orthorhombic Sc$_{4}$GeSiC [Cmcm]
functional: DFT-r2SCAN
imaginary part of the dielectric constant due to interband transitions at 3 eV: 11
imaginary part of the dielectric constant due to interband transitions at 5 eV: 8.1

cubic RuIrZnGe [F$\bar{4}$3m]
functional: DFT-r2SCAN
imaginary part of the dielectric constant due to interband transitions at 3 eV: 13
imaginary part of the dielectric constant due to interband transitions at 5 eV: 7.6

monoclinic Ag$_{4}$GaAl$_{3}$ [C2/m]
functional: DFT-r2SCAN
imaginary part of the dielectric constant due to interband transitions at 0.5 eV: 136
imaginary part of the dielectric constant due to interband transitions at 0.75 eV: 58
imaginary part of the dielectric constant due to interband transitions at 1 eV: 34
imaginary part of the dielectric constant due to interband transitions at 1.25 eV: 22
imaginary part of the dielectric constant due to interband transitions at 1.5 eV: 17
imaginary part of the dielectric constant due to interband transitions at 2 eV: 17

orthorhombic La$_{2}$Al$_{3}$ [Cmce]
functional: DFT-r2SCAN
imaginary part of the dielectric constant due to interband transitions at 0.5 eV: 45
imaginary part of the dielectric constant due to interband transitions at 0.75 eV: 36
imaginary part of the dielectric constant due to interband transitions at 1 eV: 30
imaginary part of the dielectric constant due to interband transitions at 1.25 eV: 31
imaginary part of the dielectric constant due to interband transitions at 1.5 eV: 27
imaginary part of the dielectric constant due to interband transitions at 2 eV: 25

orthorhombic Ni$_{2}$IrZn$_{8}$ [Cmmm]
functional: DFT-r2SCAN
imaginary part of the dielectric constant due to interband transitions at 0.5 eV: 84
imaginary part of the dielectric constant due to interband transitions at 0.75 eV: 49
imaginary part of the dielectric constant due to interband transitions at 1 eV: 37
imaginary part of the dielectric constant due to interband transitions at 1.25 eV: 24
imaginary part of the dielectric constant due to interband transitions at 1.5 eV: 19
imaginary part of the dielectric constant due to interband transitions at 2 eV: 13

monoclinic Ag$_{6}$Au$_{5}$Ga [C2/m]
functional: DFT-r2SCAN
imaginary part of the dielectric constant due to interband transitions at 0.5 eV: 90
imaginary part of the dielectric constant due to interband transitions at 0.75 eV: 37
imaginary part of the dielectric constant due to interband transitions at 1 eV: 21
imaginary part of the dielectric constant due to interband transitions at 1.25 eV: 12
imaginary part of the dielectric constant due to interband transitions at 1.5 eV: 7.6
imaginary part of the dielectric constant due to interband transitions at 2 eV: 3.8

monoclinic Sr$_{2}$Pt$_{2}$Al [C2/c]
functional: DFT-r2SCAN
imaginary part of the dielectric constant due to interband transitions at 3 eV: 6.7
imaginary part of the dielectric constant due to interband transitions at 5 eV: 5.1

cubic Fe$_{7}$CoN$_{2}$ [Fm$\bar{3}$m]
functional: DFT-r2SCAN
imaginary part of the dielectric constant due to interband transitions at 3 eV: 13
imaginary part of the dielectric constant due to interband transitions at 5 eV: 7.2

Y5Pd4Pt [P4/mmm]
functional: DFT-r2SCAN
imaginary part of the dielectric constant due to interband transitions at 0.5 eV: 6.4
imaginary part of the dielectric constant due to interband transitions at 0.75 eV: 3.2
imaginary part of the dielectric constant due to interband transitions at 1 eV: 3.6
imaginary part of the dielectric constant due to interband transitions at 1.25 eV: 8.1
imaginary part of the dielectric constant due to interband transitions at 1.5 eV: 12
imaginary part of the dielectric constant due to interband transitions at 2 eV: 8.1

hexagonal ScTi$_{2}$Zn$_{6}$ [P6/mmm]
functional: DFT-r2SCAN
imaginary part of the dielectric constant due to interband transitions at 3 eV: 9.0
imaginary part of the dielectric constant due to interband transitions at 5 eV: 16

orthorhombic MnRhPtGa [Pmmm]
functional: DFT-r2SCAN
imaginary part of the dielectric constant due to interband transitions at 3 eV: 17
imaginary part of the dielectric constant due to interband transitions at 5 eV: 8.3

monoclinic LaZn$_{3}$Ge$_{2}$ [C2/m]
functional: DFT-r2SCAN
imaginary part of the dielectric constant due to interband transitions at 3 eV: 23
imaginary part of the dielectric constant due to interband transitions at 5 eV: 7.8

Co2PdPt3 [P4/mmm]
functional: DFT-r2SCAN
imaginary part of the dielectric constant due to interband transitions at 0.5 eV: 93
imaginary part of the dielectric constant due to interband transitions at 0.75 eV: 63
imaginary part of the dielectric constant due to interband transitions at 1 eV: 53
imaginary part of the dielectric constant due to interband transitions at 1.25 eV: 38
imaginary part of the dielectric constant due to interband transitions at 1.5 eV: 35
imaginary part of the dielectric constant due to interband transitions at 2 eV: 24

tetragonal Zr$_{2}$RhGa$_{2}$ [P4/mbm]
functional: DFT-r2SCAN
imaginary part of the dielectric constant due to interband transitions at 3 eV: 14
imaginary part of the dielectric constant due to interband transitions at 5 eV: 7.3

cubic NiHf$_{2}$S$_{4}$ [Fd$\bar{3}$m]
functional: DFT-r2SCAN
imaginary part of the dielectric constant due to interband transitions at 3 eV: 7.1
imaginary part of the dielectric constant due to interband transitions at 5 eV: 6.4

orthorhombic CaPd$_{3}$Al$_{5}$ [Cmcm]
functional: DFT-r2SCAN
imaginary part of the dielectric constant due to interband transitions at 3 eV: 10
imaginary part of the dielectric constant due to interband transitions at 5 eV: 5.3

HoPtGe [Pnma]
functional: DFT-r2SCAN
imaginary part of the dielectric constant due to interband transitions at 3 eV: 12
imaginary part of the dielectric constant due to interband transitions at 5 eV: 9.8

orthorhombic Cu$_{6}$Zn$_{5}$In [Cmmm]
functional: DFT-r2SCAN
imaginary part of the dielectric constant due to interband transitions at 3 eV: 15
imaginary part of the dielectric constant due to interband transitions at 5 eV: 5.0

tetragonal HfAg$_{2}$ [I4/mmm]
functional: DFT-r2SCAN
imaginary part of the dielectric constant due to interband transitions at 0.5 eV: 15
imaginary part of the dielectric constant due to interband transitions at 0.75 eV: 23
imaginary part of the dielectric constant due to interband transitions at 1 eV: 28
imaginary part of the dielectric constant due to interband transitions at 1.25 eV: 22
imaginary part of the dielectric constant due to interband transitions at 1.5 eV: 20
imaginary part of the dielectric constant due to interband transitions at 2 eV: 23

tetragonal Ca$_{2}$Mn$_{2}$Si$_{2}$C [I4/mmm]
functional: r²SCAN+rVV10
imaginary part of the dielectric constant due to interband transitions at 0.5 eV: 48
imaginary part of the dielectric constant due to interband transitions at 0.75 eV: 39
imaginary part of the dielectric constant due to interband transitions at 1 eV: 35
imaginary part of the dielectric constant due to interband transitions at 1.25 eV: 24
imaginary part of the dielectric constant due to interband transitions at 1.5 eV: 17
imaginary part of the dielectric constant due to interband transitions at 2 eV: 15

monoclinic La$_{5}$Zn$_{2}$Ga$_{5}$ [C2/m]
functional: DFT-r2SCAN
imaginary part of the dielectric constant due to interband transitions at 0.5 eV: 73
imaginary part of the dielectric constant due to interband transitions at 0.75 eV: 57
imaginary part of the dielectric constant due to interband transitions at 1 eV: 34
imaginary part of the dielectric constant due to interband transitions at 1.25 eV: 24
imaginary part of the dielectric constant due to interband transitions at 1.5 eV: 23
imaginary part of the dielectric constant due to interband transitions at 2 eV: 19

YPtB4 [I4/mmm]
functional: DFT-r2SCAN
imaginary part of the dielectric constant due to interband transitions at 0.5 eV: 41
imaginary part of the dielectric constant due to interband transitions at 0.75 eV: 28
imaginary part of the dielectric constant due to interband transitions at 1 eV: 27
imaginary part of the dielectric constant due to interband transitions at 1.25 eV: 21
imaginary part of the dielectric constant due to interband transitions at 1.5 eV: 18
imaginary part of the dielectric constant due to interband transitions at 2 eV: 15

tetragonal CaAuZn$_{2}$Sn [I4mm]
functional: DFT-r2SCAN
imaginary part of the dielectric constant due to interband transitions at 0.5 eV: 21
imaginary part of the dielectric constant due to interband transitions at 0.75 eV: 17
imaginary part of the dielectric constant due to interband transitions at 1 eV: 8.9
imaginary part of the dielectric constant due to interband transitions at 1.25 eV: 8.1
imaginary part of the dielectric constant due to interband transitions at 1.5 eV: 15
imaginary part of the dielectric constant due to interband transitions at 2 eV: 21

rhombohedral Sr$_{4}$CaY$_{3}$Te$_{8}$ [R$\bar{3}$m]
functional: r²SCAN+rVV10
imaginary part of the dielectric constant due to interband transitions at 0.5 eV: 5.9
imaginary part of the dielectric constant due to interband transitions at 0.75 eV: 2.6
imaginary part of the dielectric constant due to interband transitions at 1 eV: 2.3
imaginary part of the dielectric constant due to interband transitions at 1.25 eV: 1.6
imaginary part of the dielectric constant due to interband transitions at 1.5 eV: 1.1
imaginary part of the dielectric constant due to interband transitions at 2 eV: 1.1

CuPt2Se4 [Fd-3m]
functional: DFT-r2SCAN
imaginary part of the dielectric constant due to interband transitions at 3 eV: 8.4
imaginary part of the dielectric constant due to interband transitions at 5 eV: 6.6

monoclinic Ba$_{4}$AgAuI$_{2}$ [P2/m]
functional: r²SCAN+rVV10
imaginary part of the dielectric constant due to interband transitions at 0.5 eV: 48
imaginary part of the dielectric constant due to interband transitions at 0.75 eV: 27
imaginary part of the dielectric constant due to interband transitions at 1 eV: 12
imaginary part of the dielectric constant due to interband transitions at 1.25 eV: 3.5
imaginary part of the dielectric constant due to interband transitions at 1.5 eV: 3.9
imaginary part of the dielectric constant due to interband transitions at 2 eV: 4.2

tetragonal Ba$_{2}$Pt$_{4}$SnGe$_{3}$ [P$\bar{4}$m2]
functional: DFT-r2SCAN
imaginary part of the dielectric constant due to interband transitions at 0.5 eV: 48
imaginary part of the dielectric constant due to interband transitions at 0.75 eV: 39
imaginary part of the dielectric constant due to interband transitions at 1 eV: 34
imaginary part of the dielectric constant due to interband transitions at 1.25 eV: 24
imaginary part of the dielectric constant due to interband transitions at 1.5 eV: 22
imaginary part of the dielectric constant due to interband transitions at 2 eV: 15

tetragonal Y$_{6}$InAl [P4/mmm]
functional: DFT-r2SCAN
imaginary part of the dielectric constant due to interband transitions at 0.5 eV: 37
imaginary part of the dielectric constant due to interband transitions at 0.75 eV: 34
imaginary part of the dielectric constant due to interband transitions at 1 eV: 33
imaginary part of the dielectric constant due to interband transitions at 1.25 eV: 35
imaginary part of the dielectric constant due to interband transitions at 1.5 eV: 37
imaginary part of the dielectric constant due to interband transitions at 2 eV: 13

orthorhombic LaCuGa$_{4}$ [Cmcm]
functional: DFT-r2SCAN
imaginary part of the dielectric constant due to interband transitions at 3 eV: 13
imaginary part of the dielectric constant due to interband transitions at 5 eV: 6.7

hexagonal BaMg$_{2}$In$_{3}$ [P6$_{3}$/mmc]
functional: DFT-r2SCAN
imaginary part of the dielectric constant due to interband transitions at 0.5 eV: 99
imaginary part of the dielectric constant due to interband transitions at 0.75 eV: 53
imaginary part of the dielectric constant due to interband transitions at 1 eV: 46
imaginary part of the dielectric constant due to interband transitions at 1.25 eV: 32
imaginary part of the dielectric constant due to interband transitions at 1.5 eV: 23
imaginary part of the dielectric constant due to interband transitions at 2 eV: 15

CaCoSi2 [Cmcm]
functional: DFT-r2SCAN
imaginary part of the dielectric constant due to interband transitions at 3 eV: 12
imaginary part of the dielectric constant due to interband transitions at 5 eV: 7.0

trigonal LiAcPt$_{2}$Si$_{2}$ [P$\bar{3}$m1]
functional: DFT-r2SCAN
imaginary part of the dielectric constant due to interband transitions at 3 eV: 7.8
imaginary part of the dielectric constant due to interband transitions at 5 eV: 7.3